Computed values

[MACE-MPA-0 (machine-learned potential)] Ta3SiC4 (P-43m): heat of formation = 0.04 eV/atom
[DFT-r2SCAN] ordered PdSe1.5S0.5 (P2_1) (remark: doubtful: it includes the strain energy of another functional's geometry): heat of formation = -0.31 eV/atom
[DFT (LDA)] ordered ZrS1.5Te0.5 (P3m1), P-on-S substitution (P_S) (site 1 of 3), ε_biaxial = +3%, strain plane (0001) in the ordered-cell basis, P doping level 16.7%: electronic density of states near the Fermi level (within about 0.4 eV) = 0.533 states/eV per atom
[DFT-r2SCAN] ordered In0.5Ga0.5P (P3m1), (11-20)-oriented surface, 6.0 Å thick film: valence band maximum below the vacuum level = 5.74 eV
[AM05] SnPb2GeSe2S2 (Pm) (remark: doubtful: it includes the strain energy of another functional's geometry): ΔH_mix relative to SnGe3Se2S2 (Pm) and SnPb3Se2S2 (Pm) = -5.657 meV atom⁻¹
[WC] PdSeS (Pca2_1): calculated bandgap = 0.00 eV [experiment: PdSeS (PdS2 type): band gap = 0.65 eV]
[revPBE] hexagonal close-packed Li, (0001)-oriented surface, 10.0 Å thick film: work function = 3.43 eV [experiment: Li (phase not stated): work function = 2.9 eV (relatively uncertain value, field emission)]
[DFT-PBEsol] alpha′-FeCo, (110)-oriented surface, 11.9 Å thick film: γ_surf = 2.66 J m-2
[GFN1-xTB (tight binding)] Si2CGe (R3m), neutral Ge-on-Si antisite (4-fold site), under +0.5% of biaxial strain in the (0001) plane (on the ordered crystal's own axes), 28-atom cell: electronic density of states near the Fermi level (within about 0.4 eV) = 0.179 states/eV per atom
[DFT (LDA)] InGa2AlP4 (Cm), (010) surface, 9.8 Å film: valence band maximum below the vacuum level = 5.63 eV
[DFT-PBE] Al5GaP2Sb4 (Cm), neutral Sb vacancy (V_Sb) (site 2 of 4), 36-site supercell, all Δμ = 0 relative to the elemental phases (remark: doubtful: it includes the strain energy of another functional's geometry): E_f = 2.11 eV
[DFT-PBE] ZrSi2 (Fddd), Ge-on-Si substitution (Ge_Si), 1 out of 24: electronic density of states near the Fermi level (within about 0.4 eV) = 0.352 states/eV per atom
[PET-OMAD-S (machine-learned potential)] TiGeSi (C2/c), (001)-oriented surface, 6.5 Å thick film: γ_surf = 1.83 J m-2
[DFT (LDA)] rock-salt LaSe (Fm-3m), neutral Se vacancy, 32-atom cell, La-rich: E_f = 0.65 eV
[DFT-PBE] SnO2 (P3_221), (0001)-oriented surface, 8.5 Å thick film: EA = 5.70 eV [experiment: SnO2 (rutile, P42/mnm): electron affinity = 4.5 eV (approximate, from conduction band minimum versus vacuum)]
[DFT (LDA)] hcp Mg (P6_3/mmc): electronic density of states near the Fermi level (within about 0.4 eV) = 0.338 states/eV per atom